Calculated properties

GaB<sub>2</sub>AlN<sub>3</sub>As in Pm / SCAN (remark: doubtful: it includes the strain energy of another functional's geometry) / energy of mixing from Ga3AlN3As and B3AlN3As in the Pm structure 115.1 meV/atom